Calculated properties

Crystal & Symmetry & Case & Theory & Remark & Result & lab value \\
\hline
TiPd$_{3}$ & I4/mmm, tetragonal & (100)-oriented surface, 3.9 Å thick film & HSEsol & - & computed band gap E$_{g}$ 0.00 eV & - \\
Ba$_{2}$RuAlO$_{6}$ & Fm$\bar{3}$m, cubic & neutral O monovacancy, 30-atom simulation cell & hybrid DFT (HSE06) & not the ground state & computed maximum bandgap in the neighbourhood of the Fermi energy 0.603 eV; computed HOMO-LUMO energy gap ΔE$_{HL}$ 0.000 eV; net μ$_{spin}$ per cell 5 μ_B; maximum spin magnetic moment on a single atom 1.765 μ_B & - \\
Sc$_{3}$Se & P1, triclinic & neutral Sc monovacancy (13-fold site), 32-atom simulation cell & DFT (r2SCAN) & - & DOS near E$_{F}$ (about ±0.4 eV) 1.078 states/eV per atom & - \\
ordered Mg$_{0.4}$Cd$_{0.2}$Zn$_{0.4}$Te & I$\bar{4}$m2, tetragonal & - & r2SCAN+D3(BJ)-ATM+SOC & - & direction-averaged hole mass m$_{h}$ (harmonic mean) 0.312 m₀ & - \\
Sc$_{3}$RuGa$_{2}$Al$_{3}$ & P$\bar{6}$2m, hexagonal & - & DFT (r2SCAN) & - & C$_{33}$ 189.2 GPa; C$_{44}$ 88.70 GPa; Poisson's ratio (Voigt–Reuss–Hill average) 0.225; aggregate compressional wave velocity V$_{P}$ 6.480 km s⁻¹; aggregate shear-wave velocity V$_{S}$ 3.859 km s⁻¹; elastic Debye temperature θ$_{D}$ 489.1 K & - \\
ScZrTiAl & P4/nmm, tetragonal & - & hybrid DFT (HSE06) & doubtful: it includes the strain energy of another functional's geometry & formation energy from the elements -0.22 eV/atom & - \\
cubic BaSi$_{2}$ & - & - & HSEsol & - & computed maximum bandgap in the neighbourhood of the Fermi energy 0.310 eV; computed HOMO-LUMO energy gap ΔE$_{HL}$ 0.310 eV & BaSi2 (orthorhombic, BaSi2 type, Pnma): band gap = 1.3 eV (300 K, indirect; one of two listed values) \\
Al$_{2}$NP & Cm, monoclinic & (010)-oriented surface, 8.7 Å thick film & HISS & - & electron affinity (EA) 3.74 eV & - \\
PuIr$_{2}$Si$_{2}$ & P4/nmm, tetragonal & Ga incorporated on the Si sublattice (4-fold site), 25% Ga doping & DFT (PBEsol) & not the ground state & DOS near E$_{F}$ (about ±0.4 eV) 1.701 states/eV per atom; spin polarisation in the vicinity of the Fermi level 69.43 %; net μ$_{spin}$ per cell 10.06 μ_B; maximum spin magnetic moment on a single atom 4.777 μ_B & - \\
Sn$_{2}$Ag$_{3}$AuIn$_{2}$Bi$_{2}$ & P3m1, trigonal & - & DFT (PBEsol) & - & DOS near E$_{F}$ (about ±0.4 eV) 0.420 states/eV per atom & - \\
Ir$_{3}$Rh$_{3}$Co$_{10}$ & C2, monoclinic & - & DFT (PBEsol) & - & formation energy from the elements 0.05 eV/atom & - \\
Al$_{2}$ScCd & I4/mmm, tetragonal & - & LAK & - & computed band gap E$_{g}$ 0.00 eV & - \\